Simulation summary

PBEsol at r²SCAN's lattice gives interstitial N next to interstitial N in wurtzite GaN [P63mc] (charge +1, C1 symmetry) a ⟨d(N–N)⟩ over 2 neighbours, second of the defect's two N of 1.373 angstrom and a mean d(N-N) over 2 N neighbours of one of the defect's two N atoms of 1.376 angstrom.